an O vacancy with added S near the interface of amorphous SiO2 on amorphous InGaZnO4, 1.3 Å into the amorphous InGaZnO4 from interface 1 by HISS (remark: one site in one model; not checked against measurements) => binding energy (positive if bound) relative to a free S atom (charge 0 before and after) 4.35 eV, binding energy (positive if bound) relative to a free S atom (Fermi level at the CBM of amorphous InGaZnO4) 4.35 eV
oxygen-vacancy–sulfur complex near the interface of an amorphous Al$_2$O$_3$ film on amorphous InGaZnO$_4$, 1.2 Å into the amorphous Al2O3 from interface 1 by DFT (r2SCAN) (remark: one site in one model; includes a wider rearrangement of the stack; not checked against measurements) => binding energy (positive if bound) relative to a free S atom (charge +1 before and after) 2.59 eV, binding energy (positive if bound) relative to a free S atom (charge 0 before and after) 4.04 eV